Calculated properties

[PW6B95-D3(BJ)//ωB97X-D3(BJ)] gas-phase formation of Hf(CH3O)3(HCOO) and CH3OH from Hf(CH3O)4 and HCOOH by protonolysis (remark: the same calculation in ωB97M-V missed its lab check on transition metals' reaction enthalpies): H(products) − H(reactants) at 298 K = -31.2 kJ/mol
[RPBE//rev-vdW-DF2] reaction Ni(CH2CHCH2)(Cp)* → Ni(CH2CHCH2)* + (Cp)* on Ni-terminated δ-Ni2Si(100) (axes b < a < c) precovered with 1.9 CH2CHCH2 per nm², periodic surface cell of 1.05 square nanometres (remark: the layer rearranges into a higher form than its reference, and a lower one may exist; an adsorbate's ring lies on the surface, and has nearly left its metal; the reactant is unbound in this method, so this means little): E_TS − E_IS, with the adsorbed reactant as initial state = 0.15 eV
[rev-vdW-DF2 on r²SCAN+rVV10 geometries] hydrogen-containing amorphous carbon (36 at.% H, cell formula C96H54), reaction C=C + HCl → C(Cl)-CH of one molecule with one C=C bond, at one 1.32 Å bond picked as typical, with the attacked C bonded to 3 C, and the double bond's other C to 1 H and 2 C at angles of 117° and 122° to the bond (remark: not checked against measurements; the glass is a bond-switching model): ΔE(free molecule + empty glass → pre-reaction complex) = 1.12 eV
[HSE06-D3//r²SCAN+rVV10] SiH2(NEt2)2 adsorbed on a free monolayer of h-BN, undissociated, 0.74 molecules/nm² (remark: not checked against measurements): E_ads (negative for stable adsorption) = -0.68 eV
[B2GP-PLYP-D3(BJ)//ωB97X-D3(BJ)] gas-phase dissociation AsCl2(OiPr) → AsCl(OiPr) + Cl (remark: not checked against measurements): bond strength (BDE, 0 K) = 3.36 eV
[RPBE on r²SCAN geometries] cubic Au [Fm-3m, no. 225], hafnium at a substitutional site (remark: not checked against measurements): Hf defect formation energy (reference: elemental bulk Hf) = -1.55 eV
[ωB97M-V/SMD//B3LYP-D4 with no outer waters] [YBr(H2O)7]²⁺ complex in water, square antiprismatic, singlet: ε_HOMO = -9.593 eV, E(LUMO) (may correspond to a diffuse state) = 0.265 eV, continuum-model energy of solvation = -946.7 kJ/mol, molecular dipole moment referenced to the center of mass = 17.29 D
[r2SCAN meta-GGA] CoSi2 [Fm-3m], cleavage on the (211) plane, fluorite-type structure, cut between atomic planes 1.08 Å apart, with Co and Si outermost on both sides: normal traction T_n at rigid opening δ = 0.15 Å = 18.4 GPa, normal traction T_n at rigid opening δ = 0.3 Å = 28.0 GPa, normal traction T_n at rigid opening δ = 0.45 Å = 31.9 GPa, normal traction T_n at rigid opening δ = 0.51 Å = 32.1 GPa, normal traction T_n at rigid opening δ = 0.6 Å = 31.7 GPa, normal traction T_n at rigid opening δ = 0.8 Å = 28.5 GPa
[r2SCAN meta-GGA] Mo [Im-3m, no. 229], ordered alloy with osmium at a site fraction x = 1/16 on the molybdenum sublattice, Mo15Os (Pm-3m), neutral cell, [100] uniaxial tension with lateral and shear stresses relaxed: true axial stress σ_t under 12.5% tensile strain = 28.5 GPa, true axial stress σ_t under 13.8% tensile strain = 27.8 GPa, true axial stress σ_t under 15% tensile strain = 25.9 GPa
[HSE06 ΔSCF on r²SCAN geometries] amorphous InGaZnO_x (In/Ga/Zn molar ratio 1/1/2), In atom (with a share of the trapped electrons; neighbours O at 2.09, 2.23, 2.23 and 2.42 Å; nearest metal Zn at 2.74 Å; 4.04 Å from the defect) at interstitial H (charge -1; as a hydroxyl; nearest metals Zn at 2.2 Å, In at 2.4 Å, Zn at 2.4 Å, Zn at 2.7 Å and Zn at 3.0 Å) (remark: not checked against measurements; a learned potential made the glass; it may ionize in a larger cell; metals trap two of the electrons, and in HSE06 such forms are almost never as stable as charge +1; without the cell's charged background, about 0.2 eV higher per unit of positive charge): In 3d XPS binding energy shift vs. the mean over In atoms in the defect-free film = -0.82 eV
[r2SCAN meta-GGA] TiAlN2 [I41/amd], Ar trapped at a vacancy of Al, Ar next to 6 N and 3 Ti and 5 Al, one Ti atom moved from its own site to a site of Al: Ar Bader charge = -0.13 e, Ar Bader volume = 13.0 Å3
[DD-r²SCAN] m-O2Zr, palladium incorporated on the zirconium sublattice, net magnetization 1 μB (q = +1), 0 μB (q = 0) (remark: the same atoms are lower as another defect; the host itself traps this carrier about as well): charge-state transition level (+/0) referenced to the VBM = 1.06 eV, charge-state transition level (+/0) under the CBM = 4.95 eV
[DFT (PBEsol)] Te diffusion within the Σ5 symmetric tilt grain boundary with (310) boundary plane and [001] tilt axis in fcc Rh (remark: the same calculation in r2SCAN missed its lab check): E_m of the Te–vacancy complex on Rh sites, ∥ [001] = 1.53 eV, E_m of the Te–vacancy complex on Rh sites, ∥ [1-30] = 1.56 eV, migration energy of the Te interstitial or interstitialcy along [1-30] = 0.73 eV
[r²SCAN on HSE06 geometries] rutile SnO2 [P42/mnm], N on O's site next to N on O's site, charge +2, spin 1, about C1 symmetry, nucleus: N with 1 N at 1.28 Å and 2 Sn at 2.12 to 2.34 Å, part of the defect and with the most spin (remark: the sign means little, as η is near 1): ¹⁴N quadrupole coupling constant e²qQ/h = 0.87 MHz
[HSE06 on r²SCAN geometries] amorphous In-Ga-Zn oxide (In:Ga:Zn = 3:2:1), O atom (bonded to 2 In and 1 Ga; 3.47 Å from the defect) at interstitial H (charge +1; as a hydroxyl; nearest metals Ga at 2.4 Å, Zn at 2.7 Å, In at 2.7 Å, Ga at 2.8 Å and In at 3.2 Å) (remark: such values missed their lab check; a learned potential made the glass): C_Q(¹⁷O) = 5.58 MHz
[HSE06 hybrid DFT] missing O atom near the SiO2-on-4H-SiC interface on the polar faces (model 3), 0.6 Å into the amorphous SiO2 from interface 2, the C face, (000-1), of 4H-SiC against SiO2, total charge 0, reaction: Si-C + HF → Si-F + H-C (remark: one path at one site in one model; an end point may not be fully relaxed; may include a change elsewhere in the stack; not checked against measurements): E_TS − E_IS = 2.58 eV, reverse energy barrier = 3.33 eV, E_FS − E_IS = -0.76 eV
[ωB97M-V//r²SCAN+rVV10] amorphous Ta2O5 with 4.7 OH/nm², reaction O-H* + O-Zr(C5H5)(NMe2)2* → (O)2Zr(C5H5)(NMe2)* + HNMe2 (later ligand exchange; following O-H* + ZrCp(NMe2)3 → O-Zr(C5H5)(NMe2)2* + HNMe2; the grafted Zr is bonded to one O of the surface; one surface proton has also moved), 1.27 nm² simulation cell (remark: not checked against measurements; one patch of a glass that a learned potential made; the starting surface has a lower form): energy change of reaction, final state = separated products = -0.22 eV, reaction energy to the separated products at the best site found = -0.54 eV, surface reaction energy excluding product desorption = -1.22 eV, desorption energy of the volatile product = 1.00 eV
[HSE06 + one-dimensional multiphonon theory] AlN (aluminum nitride), oxygen incorporated on the nitrogen sublattice, net magnetization 0 μB (q = +1), 1 μB (q = 0) (remark: one charge is never the lowest (negative U); from an extrapolated curve; such values missed their lab check badly, and real capture can be far faster): direct nonradiative multiphonon electron capture cross section at T = 300 K, initial charge state +1 = 1.2e-14 cm², direct nonradiative multiphonon electron capture cross section at T = 150 K, initial charge state +1 = 4.3e-15 cm², direct nonradiative multiphonon electron capture cross section at T = 450 K, initial charge state +1 = 2.8e-14 cm², nonradiative electron capture coefficient at 300 K, direct multiphonon emission, for a center initially in charge state +1 = 2.6e-07 cm³/s, activation energy of the electron capture cross-section near 300 K, charge state +1 = 0.06 eV
[r²SCAN-D4//rev-vdW-DF2] solid Gd(C13H32N3Si2)2(C6H16NSi) (C13H32N3Si2 has SMILES CC(C)N=C([N-]C(C)C)N([Si](C)(C)C)[Si](C)(C)C, C6H16NSi has SMILES CC(C)[N-][Si](C)(C)C), molecular crystal, space group P21/c, 4 formula units per primitive cell, hypothetical packing copied from the Ce analogue (remark: the same calculation in rev-vdW-DF2 missed its lab check on differences between like compounds): sublimation energy at 0 K without ZPE = 153.7 kJ/mol, estimated sublimation enthalpy ΔH_sub at 298 K (static ΔE_sub − 2RT) = 148.8 kJ/mol, dispersion component (D4) of the static energy of sublimation = 124.5 kJ/mol
[optB86b-vdW on r²SCAN geometries] Nb [Im-3m], Cr migration by the interstitial mechanism (remark: not checked against measurements): dissolution energy of Cr at the rate-limiting saddle point (reference: bulk chromium) = 3.21 eV
[HSE06 on r²SCAN geometries] InGaZnO4 (R3m) with P on 11.1% of the Zn sites (1.4×10²¹ cm⁻³), crystal with Ga and Zn in separate layers, periodic array of neutral dopants, at the undoped r2SCAN lattice, site symmetry m, no spin-orbit coupling (remark: not checked against measurements; the host is distorted throughout the cell; another form is close in energy, and other methods may prefer it): doping-induced conduction band edge shift (aligned at the host cores) = 0.107 eV, unfolded weight at the conduction band edge E_c = 74 %, proportion of the CBM wavefunction residing on P = 7.8 %
[r2SCAN meta-GGA] near-interface N vacancy complexed with 2 H atoms at Si3N4/Si(001), 2.1 angstroms inside the Si3N4 (amorphous) from interface 1 (remark: one site in one model; one charge is only metastable; includes a wider rearrangement of the stack; the defect moves or rebonds away from this site; the same calculation in HSE06 missed its lab check): E_t − E_v (+3/-1), Si = -0.17 eV, E_t − E_v (0/-1), Si = -0.85 eV
[r2SCAN meta-GGA] excess carbon atom in a-Ti35Al15N50, one cell, highest-energy saddle of the lowest-barrier percolating path, nearby atoms: N 1.90 Å, Ti 1.94 Å, Ti 2.15 Å, Ti 2.19 Å, ZPE omitted (remark: not checked against measurements; for H in metallic glasses such barriers are mostly above the measured ones; a learned potential made the glass): activation energy of permeability per atom relative to diamond = 2.58 eV
[DFT (PBEsol)] Re diffusion along the (11-21)[1-100] symmetric tilt grain boundary in hcp Ru (remark: the same calculation in r2SCAN missed its lab check): Q ∥ [1-100] (incl. any defect formation) = 3.56 eV, Q ∥ [11-2-6] (incl. any defect formation) = 3.66 eV, activation energy in the easiest direction minus the bulk value = -2.04 eV, ΔQ + E_seg for the direction of lowest activation energy, with ΔQ = Q_gb − Q_bulk = -2.09 eV
[r2SCAN meta-GGA] hexagonal NbB2 (niobium boride) [P6/mmm, no. 191], palladium incorporated on the boron sublattice: Pd Bader charge = -1.20 e, local magnetic moment on Pd = 0 μB, V_rel = 14.0 Å3, shortest Pd-B interatomic distance = 2.01 angstrom, shortest Pd-Nb interatomic distance = 2.61 angstrom
[ωB97X-D3(BJ)] gas-phase formation of MoH3Cl and HCl from MoH2Cl2 and H2 by protonolysis: newly formed Mo–H bond distance in product 1 = 1.68 angstrom, Mayer bond index for the Mo-H bond formed in the first product = 0.98, Hirshfeld partial charge on the Mo atom of the first product = 0.55 e, H-Cl distance (new bond, second product) = 1.28 angstrom, Mayer bond order of the second product's new hydrogen–chlorine bond = 0.99
[HSE06 ΔSCF] HfO2/nitrided SiO2 on Si(001), added F atom (bonded to 1 Si at 1.59 Å; 0.8 Å into the amorphous SiO2 from the Si/SiO2 interface at the channel's upper face) at a Si dangling bond (backed by two Si and one O) with added F (charge 0; 0.2 Å into the amorphous SiO2 from the Si/SiO2 interface at the channel's upper face) in a stack (remark: atoms' shifts narrowly missed their lab check; one small model of the interface): F 1s peak position in binding energy (zero at the Si VBM, one-point experimental calibration) = 685.13 eV
[r²SCAN+rVV10] GaN:Zn,Zr (8.33 and 8.33 cat%, respectively), layered hexagonal structure with the layers fixed flat, in-plane cell vectors of the wurtzite phase's (0001) plane scaled by +2% biaxial strain, one special quasi-random Ga40Zn4Zr4N48 cell (remark: not checked against measurements): unit-cell parameter a = 3.288 angstrom, lattice constant c = 4.851 angstrom
[ωB97M-V/SMD//B3LYP-D4] aqueous cleavage of the Si-O bond of Si(OH)-O at a corner of the cage Si4O6, whose other corners bear H (a cluster model of SiO2) by water (helped by H3PO4), 1 M etchant, 3 more waters treated explicitly, associative channel (remark: this method missed its lab check; the change with temperature is unreliable): Gibbs free energy barrier at 80 °C (largest rise from the reactants or any preceding minimum) = 74.4 kJ/mol, common logarithm of the transition-state theory (TST) rate per bond per second in 1 molar etchant at 80 °C = 1.9, Gibbs free energy barrier at 160 °C (largest rise from the reactants or any preceding minimum) = 91.0 kJ/mol, common logarithm of the transition-state theory (TST) rate per bond per second in 1 molar etchant at 160 °C = 2.0
[r2SCAN meta-GGA] a-InGaO (In:Ga = 1:2), O atom (bonded to 3 Ga; 3.04 Å from the defect) at an O vacancy (charge 0; the missing O was bonded to 1 In and 3 Ga; nearest metals Ga at 1.6 Å, Ga at 1.7 Å, Ga at 2.3 Å, In at 2.7 Å and Ga at 3.2 Å) (remark: not checked against measurements; a learned potential made the glass; with the core hole its sign may differ): initial-state O 1s core-level shift (CLS) from the mean O binding energy in the defect-free film = -0.40 eV, O 1s binding energy shift without final-state effects, relative to the same atom in the absence of the defect = -0.21 eV
[BEEF-vdW on rev-vdW-DF2 geometries] bare Ag(111), ordered monolayer of the phosphonic acid C6H7O3P (R-PO(OH)2 → RPO3* + H2, R = phenyl) (remark: not checked against measurements; a small difference, which magnifies errors): reaction energy ΔE_r per molecule inserted into the monolayer (from 3.47 to 3.97 molecules/nm², negative if downhill) = 3.7 eV, reaction energy ΔE_r per molecule inserted into the monolayer (from 3.97 to 4.63 molecules/nm², negative if downhill) = 1.1 eV
[optB88-vdW//rev-vdW-DF2] PF3(a) → PF2(a) + F(a) on RuAl(110)-Al/Ru (remark: the same calculation in rev-vdW-DF2 missed its lab check): E_TS − E_IS, with the adsorbed reactant as initial state = 0.59 eV, E_a,app (from the gas-phase reactant) = -1.43 eV